DFT results

orthorhombic Rb$_{2}$SeO$_{4}$ (Pnma) / r²SCAN / shear modulus 13 GPa / Young's modulus 34 GPa
tetragonal Zr$_{8}$N$_{5}$ (P$\bar{4}$m2) / r²SCAN / shear modulus 86 GPa / Young's modulus 224 GPa
trigonal DyTiSbO$_{6}$ (P312) / r²SCAN / shear modulus 77 GPa / Young's modulus 201 GPa
monoclinic CuNb$_{2}$Te$_{4}$ (Pm) / r2SCAN+rVV10 / shear modulus 34 GPa / Young's modulus 87 GPa
trigonal AlSiCN (P3m1) / r²SCAN / shear modulus 157 GPa / Young's modulus 380 GPa
tetragonal Zr$_{6}$Sn$_{2}$O (P4/mnc) / r²SCAN / shear modulus 26 GPa / Young's modulus 72 GPa
monoclinic InSn$_{4}$Bi (C2/m) / r²SCAN / shear modulus 7 GPa / Young's modulus 19 GPa
monoclinic AuNb$_{2}$Se$_{6}$ (C2/m) / r2SCAN+rVV10 / shear modulus 20 GPa / Young's modulus 51 GPa
tetragonal ordered Mg$_{0.25}$Hg$_{0.5}$Zn$_{0.25}$Te (I$\bar{4}$) / r2SCAN+rVV10 / shear modulus 15 GPa / Young's modulus 41 GPa
NiCoO3 (R-3) / r²SCAN / shear modulus 112 GPa / Young's modulus 290 GPa
tetragonal ordered Hf$_{0.5}$Ti$_{0.5}$N (P4/mmm) / r2SCAN+rVV10 / shear modulus 186 GPa / Young's modulus 459 GPa
YSc2Rh (Pnma) / GGA-PBEsol / shear modulus 20 GPa / Young's modulus 55 GPa
stillwellite-type NdSiBO$_{5}$ (P3$_{1}$) / r²SCAN / shear modulus 82 GPa / Young's modulus 211 GPa
monoclinic Na$_{2}$ZnSnO$_{4}$ (Pc) / r²SCAN / shear modulus 23 GPa / Young's modulus 63 GPa
trigonal SrMg$_{2}$Bi$_{2}$ (P$\bar{3}$m1) / r2SCAN+rVV10 / shear modulus 26 GPa / Young's modulus 64 GPa
tetragonal Y$_{4}$Bi$_{3}$Te (I4/mmm) / GGA-PBEsol / shear modulus 35 GPa / Young's modulus 89 GPa
tetragonal Y$_{4}$Cu$_{2}$AuSb$_{8}$ (I$\bar{4}$2m) / r2SCAN+rVV10 / shear modulus 30 GPa / Young's modulus 79 GPa
CuMg3O4 (Pm-3m) / r²SCAN / shear modulus 111 GPa / Young's modulus 274 GPa
Cu$_{2}$FeO$_{2}$(BO$_{3}$) ludwigite / r2SCAN+U / shear modulus 63 GPa / Young's modulus 165 GPa
Ti3CSe (Cmcm) / r²SCAN / shear modulus 91 GPa / Young's modulus 227 GPa
cubic MnPtSb (F$\bar{4}$3m) / r²SCAN / shear modulus 35 GPa / Young's modulus 96 GPa
hexagonal Cs$_{3}$Mo$_{2}$Br$_{9}$ (P6$_{3}$/mmc) / r2SCAN+U+rVV10 / shear modulus 8 GPa / Young's modulus 21 GPa
tetragonal ZrIn (P4/mmm) / r²SCAN / shear modulus 55 GPa / Young's modulus 140 GPa
rhombohedral Ti$_{3}$ON (R3c) / r²SCAN / shear modulus 127 GPa / Young's modulus 322 GPa